Computed values

B20 CoSi in #198
functional: PBE
wavenumber of the lowest-lying optical phonon at the Brillouin zone centre (negative if imaginary): 176.1 1/cm

CuPt-ordered InP0.5As0.5, -0.5% [0001] uniaxial strain
functional: GFN1-xTB (tight binding)
wavenumber of the lowest-lying optical phonon at the Brillouin zone centre (negative if imaginary): 27.96 1/cm